DFT results

Within r2SCAN+rVV10, KAgSe (space group P63/mmc) is found to have an electric field gradient V_zz at K of -0.39 ×10²¹ V/m², a K-site field-gradient asymmetry parameter of 0.00, a magnitude of C_Q(K) of 0.572 MHz, a max. NQR freq. (K) of 0.286 MHz, an electric field gradient V_zz at Ag of 18.9 ×10²¹ V/m² and an Ag-site field-gradient asymmetry parameter of 0.00.